- wurtzite GaN (P6₃mc, hexagonal), Vac(N)-S(N) complex, charge +1, spin 1/2, about C1 symmetry, nucleus: Ga with 3 N at 1.95 to 1.96 Å and 1 Ga at 2.62 Å, 3.27 Å from the atom with the most spin: r2SCAN on HSE06 geometries e²qQ/h for ⁶⁹Ga 30.6 MHz, Voronoi atomic spin population ρ 0.092 electrons
- a-ZrO₂/a-Al₂O₃ stack, O atom (bonded to 4 Zr at 2.15 to 2.33 Å; 2.3 Å from the defect's centre; 5.9 Å into the amorphous ZrO2 from the interface) at an O vacancy (charge 0; 5.7 Å into the amorphous ZrO2 from the interface) in a stack: r2SCAN ΔSCF on HSE06 geometries (remark: atoms' shifts narrowly missed their lab check; one small model of the interface; includes a wider rearrangement of the stack) O 1s core-level shift with respect to the mean binding energy in the interior of a-ZrO₂ without the defect 0.45 eV
- WC (P-6m2), dissolved Be, rich limits set by the pure elements or spontaneous vacancies, ignoring other compounds: r²SCAN (remark: not checked against measurements) activation energy for interstitial diffusion at equilibrium under W-rich conditions, referenced to the most stable site 5.53 eV, activation energy for interstitial diffusion at equilibrium under C-rich conditions, referenced to the most stable site 5.53 eV
- Ta(CH₃O)₄(HCHO) + H₂ abstraction channel of the gas-phase H + Ta(CH₃O)₅ reaction: ωB97X-D3(BJ) first reactant's reacting C–H bond length 1.10 Å, Mayer bond order (MBO) of the reactive C–H bond in the first reactant 0.96, Ta Hirshfeld charge (first reactant) 0.87 e, reaction-centre C charge in the first reactant by Hirshfeld partitioning -0.03 e
- substitutional nitrogen (N_O) near the interface in an amorphous HfO₂-on-InGa₃Zn₂O₈ stack, both layers amorphous, 1.5 Å into the amorphous InGa3Zn2O8 from interface 1, at a site bonded to 2 Ga + 1 Hf: HSE06 (remark: one site in one model; the glass itself may hold the carrier; includes a wider rearrangement of the stack; not converged with the cell's size; this method missed its lab check; includes rebonding) configuration coordinate displacement ΔQ for the +1/-1 transition 35.0 amu^½ Å
- β-Si₃N₄(0001) with surface densities of 6.0 NH₂/nm² and 6.0 NH/nm², etch step (*N)2(*NH)Si(NH2) + HF(g) + HF(g) → (*N)(*NH)SiF(NH2) + *NH + HF(g) (HF breaking the Si-N back bond (to *N), with a second HF as the proton's relay), 1.50 nm² cell: transition-state theory on HSE06-D3(BJ)//r2SCAN+rVV10 (remark: r2SCAN+rVV10 missed its lab check on barriers; a higher saddle may lie on the way; the products lie above the transition state; the saddle covers only a later part of the step; this method's largest rise lies between other states) log10 of the surface reaction rate constant in s⁻¹ at 25 °C, from the adsorbed state -20.8, log10 of the surface reaction rate constant in s⁻¹ at 250 °C, from the adsorbed state -6.5, log10 of the surface reaction rate constant in s⁻¹ at 600 °C, from the adsorbed state 1.1
- Ni in the core of a Σ7 (0001) twist GB in hexagonal close-packed Ru, substituting for Ru, 2.26 solute atoms per nm²: PBEsol + Landauer transport (remark: the same calculation in r2SCAN missed its lab check on pure metals' clean boundaries; the solute changed the boundary's structure; may not be converged) impurity-induced excess boundary resistance (resistance × area) 0.009 fΩ m², area-specific resistance 0.634 fΩ m², mean reflection coefficient for electrons 51.5 %, conductance per area from the Landauer formula 0.8126 ×10¹⁵ S/m²
- rutile GeO₂ (P4₂/mnm, tetragonal), As(O): DD-RSH-CAM (remark: an unsure finite-size correction; the host's gap may be too wide; this method missed its lab check) charge-state transition level (+5/+7) referenced to the VBM 0.64 eV, charge-state transition level (+5/+7) under the CBM 4.56 eV
- HfZrO₄ (Pc, monoclinic), W(Hf)-Ga(Hf) complex, polar orthorhombic phase, Hf and Zr in alternate (001) planes, charge -2, spin 3/2, about C1 symmetry, nucleus: O with 1 Ga at 1.93 Å, 1 W at 2.10 Å and 1 Zr at 2.13 Å, 2.1 Å from the atom with the most spin: DD-PBE0 on HSE06 geometries ¹⁷O isotropic hyperfine coupling constant -0.09 MHz, anisotropic ¹⁷O hyperfine coupling constant b (A∥ = a + 2b) 2.09 MHz, ¹⁷O CQ 4.01 MHz, Voronoi atomic spin population ρ 0.104 electrons
- VSi2 (P6222), C40 structure, in tension along [0001], other stresses relaxed: PBEsol true tensile stress σ at ε = 1% 4.15 GPa, true tensile stress σ at ε = 2.5% 9.85 GPa, true tensile stress σ at ε = 5% 17.9 GPa, true tensile stress σ at ε = 7.5% 24.3 GPa, true tensile stress σ at ε = 10% 29.3 GPa, true tensile stress σ at ε = 12.5% 33.1 GPa
- Rh(cod)Cp adsorbed on Rh(211) precovered with 7.3 CO per nm², 1.78 nm² cell, cod: 1,5-cyclooctadiene: optB88-vdW//rev-vdW-DF2 (remark: the same calculation in rev-vdW-DF2 missed its lab check on clean surfaces) formation energy (against Rh(cod)Cp(g)) -2.03 eV, shift in adsorption energy vs. the clean surface (positive if weaker) 1.04 eV
- (OH + H)/Si₀.₅Ge₀.₅(100) (one Si–OH and one Ge–H per dimer, alternate sides of the row), etch step (*Ge)2(*GeH)Si(OH) + HF(g) + H2O(g) → (*Ge)(*GeH)SiF(OH) + *GeH + H2O(g) (HF breaking the Si-Ge back bond, with H2O as the proton's relay), at the Si that starts bonded to O at 1.66, Ge at 2.39, Ge at 2.39 and Ge at 2.46 Å, whose 2.39 Å bond breaks, 1.22 nm² cell: RPBE//r2SCAN+rVV10 (remark: not checked against measurements; one random arrangement of the alloy) energy of co-adsorption of both molecules prior to reaction (exothermic negative) -0.56 eV, overall reaction energy (isolated reactants to isolated products) -0.13 eV, reaction energy ΔE at the most favourable site found (isolated reactants to isolated products) -0.35 eV, energy of the adsorbed products relative to the separated reactants -0.33 eV
- near-interfacial silicon vacancy in a SiO₂/Si₀.₇₅Ge₀.₂₅ heterostructure ((001) orientation, Si₀.₇₅Ge₀.₂₅ strained in plane to match silicon), 0.9 Å into the Si0.75Ge0.25 from interface 1, at a site bonded to 2 O + 2 Si, Fermi level at the VBM of Si0.75Ge0.25, against Si: HISS (remark: one site in one model; the defect moves or rebonds away from this site; includes a wider rearrangement of the stack; not converged with the cell's size; not checked against measurements) ΔEf, charge state 0 2.00 eV
- gallium zinc oxide (amorphous, 1 Ga per 5 Zn), O atom (bonded to 4 Zn; 2.86 Å from the defect) at interstitial H (charge +1; as a hydroxyl; nearest metals Zn at 2.5 Å, Zn at 2.5 Å, Ga at 2.7 Å, Zn at 2.9 Å and Zn at 3.3 Å): r²SCAN (remark: not checked against measurements; a learned potential made the glass; without the cell's charged background, about 0.2 eV higher per unit of positive charge; with the core hole its sign may differ) initial-state contribution to the O 1s binding energy shift from the average over O atoms in the defect-free film 0.03 eV, defect-induced initial-state shift in the O 1s binding energy of the same atom 0.09 eV
- amorphous In-Ga-Zn oxide (In:Ga:Zn = 3:2:1), O atom (bonded to 2 In and 1 Ga; 3.57 Å from the defect) at an O vacancy holding one H (charge -1; as H on metal; the missing O was bonded to 2 In, 1 Ga and 1 Zn; nearest metals Ga at 1.6 Å, In at 2.1 Å, In at 2.2 Å, Zn at 2.9 Å and Zn at 3.0 Å): LAK on r2SCAN geometries (remark: such values missed their lab check; a learned potential made the glass; it may ionize in a larger cell; metals trap two of the electrons, and in HSE06 such forms are almost never as stable as charge +1) nuclear quadrupole coupling constant C_Q of ¹⁷O 5.21 MHz
- vacuum-separated Hf₀.₅Zr₀.₅O₂ (1̄11) slab containing 6 cation layers and constructed from the monoclinic structure (space group P21/c), Hf and Zr in alternate planes, with 2 H2O taken up on each face, doped with 1 La for Hf and 1 interstitial H per 44 Å² cell, dopants in the second cation layer at the face with the higher vacuum level before doping: one-shot HSE06 on r2SCAN+rVV10 orbitals and geometries (remark: the same calculation in r2SCAN+rVV10 missed its lab check) segregation energy, E(La at site) − E(La at slab centre) -0.146 eV per La